{"formula": "substrate-free HfO₂ film with a thickness of 5 cation layers, cut parallel to the (111) plane of the polar Pca21 crystal", "case": "polar axis ∥ c, double-sided NH₃ adsorption at 1 per 45 Å² per face", "xc": "r²SCAN+rVV10", "remark": "not checked against measurements", "interlayer relaxation between cation layers 1 and 2 relative to the bulk (numbered from the positive polar surface) [%]": -0.2, "interlayer relaxation between cation layers 2 and 3 relative to the bulk (numbered from the positive polar surface) [%]": 0.7, "interlayer relaxation between cation layers 3 and 4 relative to the bulk (numbered from the positive polar surface) [%]": 0.8, "interlayer relaxation between cation layers 4 and 5 relative to the bulk (numbered from the positive polar surface) [%]": 0.3}
{"formula": "vacuum-separated Hf₀.₅Zr₀.₅O₂ (110) slab containing 8 cation layers and constructed from the monoclinic structure (space group P21/c)", "case": "layer-by-layer Hf/Zr alternation, 2 O per surface exchanged for F (2 F per O) in a 38 Å² cell", "xc": "r²SCAN+rVV10", "remark": "not checked against measurements", "Δd_1,2/d_bulk (cation layers counted from the higher-vacuum-level face) [%]": 3.7, "Δd_2,3/d_bulk (cation layers counted from the higher-vacuum-level face) [%]": -2.2, "Δd_3,4/d_bulk (cation layers counted from the higher-vacuum-level face) [%]": 2.2, "Δd_4,5/d_bulk (cation layers counted from the higher-vacuum-level face) [%]": -1.0, "Δd_5,6/d_bulk (cation layers counted from the higher-vacuum-level face) [%]": 2.0, "Δd_6,7/d_bulk (cation layers counted from the higher-vacuum-level face) [%]": -2.1}
{"formula": "vacuum-separated ZrO₂ (001) slab containing 5 cation layers and constructed from the monoclinic structure (space group P21/c)", "case": "clean slab", "xc": "r²SCAN+rVV10", "remark": "this method missed its lab check", "cation interlayer relaxation Δd_1,2 vs. bulk (counted from the surface inward, top and bottom averaged) [%]": 1.8, "cation interlayer relaxation Δd_2,3 vs. bulk (counted from the surface inward, top and bottom averaged) [%]": 1.7}